{"formula": "Σ9 (221) symmetric tilt grain boundary about the [1-10] axis in CsCl-type NiAl with Ti in place of Ni", "case": "1.35 solute atoms per nm²", "xc": "DFT (PBEsol)", "remark": "not checked against measurements; a lower structure may exist", "segregation energy at the most favorable site relative to the corresponding bulk NiAl site, negative if segregating [eV]": -1.17}